Calculated properties

Calculations on tetragonal Ge2Mg2Sr (I4/mmm, #139) with r2SCAN yield an energy of formation of -0.53 eV/atom.
Calculations on cubic La3MgO (Pm-3m, #221) with r2SCAN+rVV10 yield a shear modulus of 35 GPa and a Young's modulus of 89 GPa.
With r2SCAN+rVV10, against HSE06's band edges, we obtain for N on O's site in HfSnO3 (P21/c) a dopant acceptor level above the valence-band top of 0.45 eV and a defect's deepest level, from the nearer band edge of 0.45 eV.
Calculations on orthorhombic ZnP2 (zinc diphosphide) (Pna2_1, #33) with HSE06 yield an assured density-of-states mass of the holes in HSE06 of 0.90 mₑ.
Calculations on cubic double perovskite barium magnesium tungstate with r2SCAN yield a density of 7.20 g/cm³, an energy above competing phases of -54 meV/atom and a cohesive energy of 6.09 eV/atom.
Calculations on tetragonal Bi3Cu4O4S4 (I4/mmm, #139) with r2SCAN+rVV10 yield an energy of formation of -0.72 eV/atom.
With r2SCAN, we obtain for the (001) surface of MgNi26Pd2In8Ga3N8 (Pm) (no spin) a surface energy of 0.92 J/m2.
Calculations on the (010) surface plane of orthorhombic Au2Cs2Cu (Cmce, #64) with r2SCAN+rVV10 yield a work function of 1.81 eV.
With r2SCAN, we obtain for cubic GaIK2O6 (Fm-3m, #225) a net moment of 0.00 μB/atom.
Calculations on orthorhombic N6SnSr7 (Pbcn, #60) with r2SCAN yield an energy of formation of -0.69 eV/atom.
With BEEF-vdW, on RPBE's structures, we obtain for the (110) surface plane of B2 GaRu (Pm-3m, #221) (slab: large) an adsorption energy of H by BEEF-vdW of -0.23 eV.
Calculations on cubic PRhSe (P2_13, #198) with r2SCAN+rVV10 yield a shear modulus of 106 GPa and a Young's modulus of 263 GPa.